{"compound": "oxygen on a monolayer of Re on Os(0001) at +3% strain", "method": "the mean of r2SCAN and BEEF-vdW", "ΔE_ads(O, θ = 1/4 ML) [eV]": -3.70, "E_ads(O) from 1/4 to 1/2 ML [eV]": -3.50, "energy of adsorption of additional oxygen from 1/2 up to 1 monolayer coverage [eV]": -3.17, "work function at 1/4 ML relative to the clean surface [eV]": -0.04, "ω⊥ of adsorbed O at θ = 1/4 ML [cm^-1]": 518, "layer inversion energy for the two outermost layers under adsorbed oxygen [eV atom⁻¹]": 0.24}
{"compound": "chemisorbed oxygen on Au(111)", "method": "HSE06 (our DFT code, free layers: 3, k points: 16, layers: 7, vacuum ang: 18)", "ΔE_ads(O, θ = 1/4 ML) [eV]": 0.27, "work function at 1/4 ML relative to the clean surface [eV]": 0.62}
{"compound": "oxygen on Rh(111) at +2% strain", "method": "the mean of r2SCAN and BEEF-vdW", "ΔE_ads(O, θ = 1/4 ML) [eV]": -2.00, "E_ads(O) from 1/4 to 1/2 ML [eV]": -1.64, "energy of adsorption of additional oxygen from 1/2 up to 1 monolayer coverage [eV]": -0.98, "work function at 1/4 ML relative to the clean surface [eV]": 0.49, "ω⊥ of adsorbed O at θ = 1/4 ML [cm^-1]": 429, "layer inversion energy for the two outermost layers under adsorbed oxygen [eV atom⁻¹]": 0.00}
{"compound": "O* on the Rh(111)-supported Tc monolayer", "method": "the mean of r2SCAN and BEEF-vdW", "ΔE_ads(O, θ = 1/4 ML) [eV]": -3.64, "ω⊥ of adsorbed O at θ = 1/4 ML [cm^-1]": 503, "layer inversion energy for the two outermost layers under adsorbed oxygen [eV atom⁻¹]": 0.37}
{"compound": "O/Ir(111) at +3% strain", "method": "r2SCAN (VASP, four layers)", "ΔE_ads(O, θ = 1/4 ML) [eV]": -2.01, "work function at 1/4 ML relative to the clean surface [eV]": 0.02}
{"compound": "oxygen chemisorbed on a one-atom-thick zinc overlayer on osmium on the (0001) face of rhenium at +3 percent strain", "method": "PET-MAD (a learned potential)", "ΔE_ads(O, θ = 1/4 ML) [eV]": -3.66, "E_ads(O) from 1/4 to 1/2 ML [eV]": -3.37, "energy of adsorption of additional oxygen from 1/2 up to 1 monolayer coverage [eV]": -1.33, "ω⊥ of adsorbed O at θ = 1/4 ML [cm^-1]": 349}
{"compound": "oxygen on a monolayer of Mo on W on Mo(110) at +2% strain", "method": "r2SCAN (our DFT code, free layers: 2, k points: 12, layers: 4)", "ΔE_ads(O, θ = 1/4 ML) [eV]": -4.50, "E_ads(O) from 1/4 to 1/2 ML [eV]": -4.25}
{"compound": "O/Al(111) at -4.5% strain", "method": "r2SCAN (VASP, cutoff ev: 650, free layers: 2, k points: 16, layers: 4)", "ΔE_ads(O, θ = 1/4 ML) [eV]": -4.47, "ω⊥ of adsorbed O at θ = 1/4 ML [cm^-1]": 446}
{"compound": "O* on the Ir(111)-supported Pd monolayer", "method": "r2SCAN (our DFT code, free layers: 2, k points: 12, layers: 4)", "ΔE_ads(O, θ = 1/4 ML) [eV]": -1.18}
{"compound": "O/Ir(1 ML)/Rh/Ir(111) system subjected to -3% strain", "method": "r2SCAN (our DFT code, free layers: 2, k points: 12, layers: 4)", "ΔE_ads(O, θ = 1/4 ML) [eV]": -1.61}
{"compound": "O adlayer on a monolayer Ni film atop Cu on the Co(0001) substrate", "method": "the mean of r2SCAN and BEEF-vdW", "ΔE_ads(O, θ = 1/4 ML) [eV]": -2.61, "E_ads(O) from 1/4 to 1/2 ML [eV]": -1.48, "layer inversion energy for the two outermost layers under adsorbed oxygen [eV atom⁻¹]": 0.29}
{"compound": "oxygen chemisorbed on a one-atom-thick osmium overlayer on the (111) face of gold at -3 percent strain", "method": "r2SCAN (VASP, free layers: 2, k points: 12, layers: 4)", "ΔE_ads(O, θ = 1/4 ML) [eV]": -3.61}
{"compound": "O* on the Mo(110)-supported Nb monolayer", "method": "the mean of r2SCAN and BEEF-vdW", "ΔE_ads(O, θ = 1/4 ML) [eV]": -4.79, "E_ads(O) from 1/4 to 1/2 ML [eV]": -4.30, "energy of adsorption of additional oxygen from 1/2 up to 1 monolayer coverage [eV]": -3.48, "work function at 1/4 ML relative to the clean surface [eV]": -0.05, "ω⊥ of adsorbed O at θ = 1/4 ML [cm^-1]": 497, "layer inversion energy for the two outermost layers under adsorbed oxygen [eV atom⁻¹]": 0.35}
{"compound": "O/Pd(111) at +0.6% strain", "method": "the mean of r2SCAN and BEEF-vdW", "ΔE_ads(O, θ = 1/4 ML) [eV]": -1.43, "E_ads(O) from 1/4 to 1/2 ML [eV]": -0.68, "energy of adsorption of additional oxygen from 1/2 up to 1 monolayer coverage [eV]": 0.56, "work function at 1/4 ML relative to the clean surface [eV]": 0.56, "ω⊥ of adsorbed O at θ = 1/4 ML [cm^-1]": 437, "layer inversion energy for the two outermost layers under adsorbed oxygen [eV atom⁻¹]": 0.00}
{"compound": "chemisorbed oxygen on Zr(0001)", "method": "r2SCAN (our DFT code, four layers)", "ΔE_ads(O, θ = 1/4 ML) [eV]": -6.30}
{"compound": "oxygen on a monolayer of Cu on Cu on Co(0001) at +3% strain", "method": "r2SCAN (VASP, four layers)", "ΔE_ads(O, θ = 1/4 ML) [eV]": -1.85, "E_ads(O) from 1/4 to 1/2 ML [eV]": -0.42, "energy of adsorption of additional oxygen from 1/2 up to 1 monolayer coverage [eV]": 1.03}
{"compound": "chemisorbed oxygen on Ti(0001)", "method": "r2SCAN (VASP, free layers: 2, k points: 12, layers: 4)", "ΔE_ads(O, θ = 1/4 ML) [eV]": -6.36, "E_ads(O) from 1/4 to 1/2 ML [eV]": -6.05}
{"compound": "chemisorbed oxygen on Re(0001)", "method": "r2SCAN (our DFT code, free layers: 2, k points: 12, layers: 4)", "ΔE_ads(O, θ = 1/4 ML) [eV]": -3.84}
{"compound": "O/Ni(1 ML)/Cu/Ni(111) system subjected to +2% strain", "method": "RPA (VASP, free layers: 2, k points: 12, layers: 4)", "ΔE_ads(O, θ = 1/4 ML) [eV]": -2.68}
{"compound": "oxygen on a monolayer of Pt on Ir on Ru(0001) at +3.5% strain", "method": "r2SCAN (VASP, free layers: 2, k points: 12, layers: 6)", "ΔE_ads(O, θ = 1/4 ML) [eV]": -0.97, "E_ads(O) from 1/4 to 1/2 ML [eV]": -0.58}
{"compound": "O adlayer on a monolayer Pt film atop Au on the Ag(111) substrate", "method": "BEEF-vdW (VASP, free layers: 2, k points: 12, layers: 4)", "ΔE_ads(O, θ = 1/4 ML) [eV]": -1.41}
{"compound": "chemisorbed oxygen on two monolayers of Co on Ni(111) at -2% strain", "method": "r2SCAN (our DFT code, free layers: 2, k points: 12, layers: 4)", "ΔE_ads(O, θ = 1/4 ML) [eV]": -2.70, "E_ads(O) from 1/4 to 1/2 ML [eV]": -1.56}
{"compound": "O* on the Pd(111)-supported Ru monolayer", "method": "BEEF-vdW (Quantum ESPRESSO, free layers: 2, k points: 12, layers: 4)", "ΔE_ads(O, θ = 1/4 ML) [eV]": -3.15}
{"compound": "oxygen on Ag(111)", "method": "the mean of r2SCAN and BEEF-vdW", "ΔE_ads(O, θ = 1/4 ML) [eV]": -0.35, "E_ads(O) from 1/4 to 1/2 ML [eV]": 0.6, "energy of adsorption of additional oxygen from 1/2 up to 1 monolayer coverage [eV]": 1.60, "work function at 1/4 ML relative to the clean surface [eV]": 1.21, "ω⊥ of adsorbed O at θ = 1/4 ML [cm^-1]": 373, "layer inversion energy for the two outermost layers under adsorbed oxygen [eV atom⁻¹]": 0.00}